With PBE0-D3(BJ)/SMD//B3LYP-D4, we obtain for the aqueous cleavage of the Ti-N bond of Ti(OH)3-NHTi(OH)3 (a cluster model of the oxidised surface of a nitride of Ti) by NH2OH (by its O) (3 extra explicit H2O, [etchant] = 1 M, incoming ligand coordinates to the metal first) (remark: this method missed its lab check; no saddle was found, so a constrained structure stands in for it; includes the metal's uptake of water; the metal may hold too few waters; forms with a further bridge, which can be much lower, were left out) a Gibbs free energy of TS3 (Ti-N bond cleavage) relative to the separated reactants at 25 °C of -3.8 kJ mol⁻¹.
With r²SCAN-D4//ωB97X-D3(BJ), we obtain for dissociative electron capture by gaseous CHClBr2 to give CHClBr + Br⁻ (remark: not checked against measurements) a reaction threshold energy from thermochemistry at 0 K of -0.95 eV.
With PBEsol, we obtain for polar orthorhombic (Pca21) ZrO2 with Ba on 6.25% of the cation sites and W on 6.25% of the cation sites (stress-free, one quasi-random Zr28Ba2W2O64 cell, single domain, axis 1 the long one and 3 along the polarization as counted from fluorite) (remark: not checked against measurements) a C11 of 234 GPa, a C22 of 301 GPa, a C33 of 306 GPa, a C23 of 112 GPa, a C13 of 73 GPa and a C12 of 93 GPa.
Calculations on the band of the Ge-P stretch of PH2 bonded to Ge (one mode per cell) at the reacting site after the step PH3(g) → PH2* + H* (at the two atoms of one dimer (bare Ge and bare Ge)) on clean (2 × 1) Si(001) surface (cell area 2.4 nm²) with rev-vdW-DF2 (remark: the product may have lower forms) yield an ω_harm of 329 cm-1.
Calculations on B in bcc W at the Σ = 3 symmetric tilt boundary, GB plane (111), rotation axis [1-10] (solute coverage of one atom per 0.70 nm²) with PBEsol (remark: the same calculation in r2SCAN missed its lab check) yield an E_seg at the most stable segregation site, relative to an interstitial site in bulk W (negative if bound) of -3.51 eV.
Calculations on an O atom (bonded to 3 In and 1 Zn; 3.40 Å from the defect) at interstitial H (charge -1; as a hydroxyl; nearest metals Zn at 2.4 Å, In at 2.6 Å, In at 2.6 Å, In at 3.0 Å and In at 3.0 Å) in a-In–Ga–Zn–O with cation ratio In:Ga:Zn = 4:2:3 with LAK on r²SCAN geometries (remark: such values missed their lab check; a learned potential made the glass; it may ionize in a larger cell; metals trap two of the electrons, and in HSE06 such forms are almost never as stable as charge +1; includes a lasting rearrangement of the glass; the sign means little, as η is near 1) yield a ¹⁷O C_Q of -2.96 MHz.
Calculations on a free-standing (100) film of 8 cation layers cut from tetragonal (P42/nmc) ZrO2 (indexed on a 3.6 × 3.6 × 5.2 Å cell, with 1 NH3 taken up on each face per 37 Å² cell) with r²SCAN+rVV10 (remark: the same calculation in HSE06 missed its lab check; it may have no barrier to the lower form; sensitive to the arrangement of H; only metastable; the k-mesh can miss a band edge) yield an ionization energy from the bulk VBM at the surface with the higher vacuum level of 7.33 eV and a depth of the bulk valence band maximum below the lower of the two surface vacuum levels of 6.39 eV.
With PBEsol, we obtain for a perovskite cell of 8 SrTiO3 units with 7 of its titanium atoms replaced by zirconium (constant-strain, single-domain values at 0 K for one stress-free quasirandom P-1 structure, pseudocubic axes ordered a ≤ b ≤ c) (remark: the same calculation in r2SCAN+rVV10 missed its lab check; omits the quantum motion that keeps real SrTiO3 non-polar) a mean static relative permittivity of 81.8, a static ε_r (E ∥ a) of 79.4, a static ε_r along b of 94.4 and a static permittivity parallel to the c axis of 71.7.
With HSE06, we obtain for the Cr_Pb defect in tetragonal TiPbO3 a d_NN(Cr–O) at q = +3 of 1.52 angstrom, an off-centre displacement of the Cr atom at charge +3 of 0.92 angstrom, a d_NN(Cr–O) at q = +1 of 1.85 angstrom, an off-centre displacement of the Cr atom at charge +1 of 0.73 angstrom, a d_NN(Cr–O) at q = 0 of 1.98 angstrom and an off-centre displacement of the Cr atom at charge 0 of 1.11 angstrom.
Calculations on the reaction Ti(NMe2)4 → C8H23N4Ti* + H* (by C-H scission; Ti(NMe2)4 = tetrakis(dimethylamido)titanium) at a full inhibitor layer of butanethiol (bound by BuSH → C4H9S* + ½ H2; 5.7 per nm²) on bare Ru(0001) (1.57 nm² cell) with r²SCAN+rVV10 (remark: not checked against measurements; a surface atom is drawn up, over an unknown barrier; from a constrained structure, not a true saddle) yield an E_TS relative to the separated reactants of 4.58 eV, a reaction barrier from the adsorbed state of 5.20 eV and a ΔE_TS = E_TS(with inhibitor) − E_TS(without inhibitor), best site on each surface of 7.92 eV.
Calculations on a single gas-phase pair of neutral H and W atoms (pair energy minus the sum of the isolated-atom energies, lowest state found) with scalar-relativistic MP2 (remark: not checked against measurements; lacks spin-orbit coupling, which matters here) yield a two-body interaction energy at 1.1 Å separation of 3.568 eV, a two-body interaction energy at 1.2 Å separation of 0.908 eV, a two-body interaction energy at 1.3 Å separation of -0.770 eV and a two-body interaction energy at 1.4 Å separation of -1.787 eV.
Calculations on the gas-phase reaction SiMe3(NiPr2) → SiHMe3 + iPrN=CMe2 with PBE0-D3(BJ) yield a magnitude of the imaginary frequency at the transition state of 512 cm-1, a length of the C-H bond being cleaved at the first-order saddle point of 2.004 angstrom, a length of the Si-N bond being cleaved at the first-order saddle point of 1.942 angstrom and a TS Si-H bond distance (bond being made) of 1.681 angstrom.